DFT (r2SCAN) run on the Σ11 (332)[1-10] symmetric tilt grain boundary in rock-salt HfN (remark: not checked against measurements; may depend on the cell's size) finished: W_sep referenced to bulk-cut surfaces after relaxation = 3.38 J/m²